We ran SevenNet-l3i5+D3(BJ) (machine-learned potential) on Ca4MgS5 [Immm] and found that its B$_{0}$ is 64 GPa.
When Sr$_{9}$PN$_{5}$ [Cm] is calculated with GGA-PBEsol, the B$_{0}$ is 45 GPa.
We ran GGA-PBEsol on intermetallic BaCaGa [P4/nmm] and found that its B$_{0}$ is 22 GPa.
We ran PET-OMat-S (machine-learned potential) on ordered HfSi$_{0.75}$Ge$_{0.25}$ [Pm] and found that its B$_{0}$ is 144 GPa.
When the potassium lithium phosphide K$_{2}$LiP [R3m] is calculated with GGA-PBEsol, the B$_{0}$ is 8 GPa.
We ran GGA-PBEsol on the yttrium aluminum chromium nitride Y$_{6}$AlCr$_{2}$N$_{3}$ [C2/m] (remark: not the ground state) and found that its B$_{0}$ is 74 GPa.
We ran SevenNet-l3i5 (machine-learned potential) on Li2CdGeSe2Te2 [C2] and found that its B$_{0}$ is 28 GPa.
When intermetallic Ti$_{4}$IrZn [P4/mmm] is calculated with PET-OMat-S (machine-learned potential), the B$_{0}$ is 133 GPa.
We ran PET-OMAD-S (machine-learned potential) on intermetallic SrPtAl$_{3}$ [I4mm] and found that its B$_{0}$ is 73 GPa.
We ran r2SCAN+rVV10 on ZrV$_{2}$S$_{2}$Se$_{4}$ [C2] and found that its B$_{0}$ is 39 GPa.
We ran PET-OMAD-S (machine-learned potential) on Ga$_{7}$P$_{2}$As$_{4}$Sb [R3m] and found that its B$_{0}$ is 64 GPa.
When Sr$_{2}$AgO$_{2}$I [R$\bar{3}$m] is calculated with GGA-PBEsol, the B$_{0}$ is 50 GPa.
We ran GGA-PBEsol on CdSnAsSb [I2$_{1}$2$_{1}$2$_{1}$] and found that its B$_{0}$ is 48 GPa.
We ran GGA-PBEsol on the gallium aluminum arsenide GaAl$_{2}$As$_{3}$ [Pmn2$_{1}$] and found that its B$_{0}$ is 71 GPa.
We ran PET-OMAD-S (machine-learned potential) on ZnSbAs [P3m1] and found that its B$_{0}$ is 60 GPa.
When ordered RuAl$_{0.5}$Ga$_{0.5}$ [P4/mmm] is calculated with HSE12, the B$_{0}$ is 234 GPa.
When Au$_{6}$BSn$_{2}$ [Fm$\bar{3}$m] is calculated with GAM, the B$_{0}$ is 79 GPa.
When the lutetium silver oxide LuAgO [P4/nmm] is calculated with GGA-PBEsol, the B$_{0}$ is 82 GPa.
When intermetallic TiNbNi$_{2}$Zn$_{2}$ [P$\bar{3}$m1] is calculated with HSE, the B$_{0}$ is 159 GPa.
When intermetallic Zr$_{3}$TiFe$_{2}$Al$_{6}$ [R3m] is calculated with r²SCAN (remark: doubtful), the B$_{0}$ is 122 GPa.
We ran GGA-PBEsol on Al$_{3}$P$_{2}$As [C2/m] and found that its B$_{0}$ is 74 GPa.
We ran HSE on ordered HgS$_{0.2}$Se$_{0.8}$ [I4/mmm] and found that its B$_{0}$ is 65 GPa.
When the tantalum titanium vanadium carbide TaTi$_{4}$VC$_{3}$ [P3m1] is calculated with PET-OMat-S (machine-learned potential), the B$_{0}$ is 159 GPa.
We ran GGA-PBEsol on the rubidium aluminum gallium oxide Rb$_{3}$AlGa$_{2}$O$_{6}$ [C2/m] and found that its B$_{0}$ is 119 GPa.
We ran PET-MAD-S 1.6 (machine-learned potential) on the barium silver bismuth telluride BaAgBiTe$_{3}$ [P2$_{1}$/m] and found that its B$_{0}$ is 31 GPa.
We ran PET-MAD-S 1.6 (machine-learned potential) on the indium gallium aluminum antimonide InGa$_{4}$AlSb$_{6}$ [P3m1] and found that its B$_{0}$ is 48 GPa.
When intermetallic MnPb$_{4}$ [Im$\bar{3}$m] is calculated with GGA-PBEsol, the B$_{0}$ is 47 GPa.
When intermetallic MgNi$_{2}$Ga [P4/mmm] is calculated with GGA-PBEsol, the B$_{0}$ is 135 GPa.
We ran PBEsol+SOC on BaAsH [P2$_{1}$/m] and found that its B$_{0}$ is 32 GPa.
We ran vdW-DF2 on intermetallic CrAu$_{3}$ [Pm$\bar{3}$m] and found that its B$_{0}$ is 90 GPa.
We ran GGA-PBEsol on the potassium sodium lanthanum iodide KNa$_{2}$LaI$_{6}$ [R3] and found that its B$_{0}$ is 12 GPa.
When intermetallic YPdAu$_{4}$ [F$\bar{4}$3m] is calculated with GGA-PBEsol, the B$_{0}$ is 148 GPa.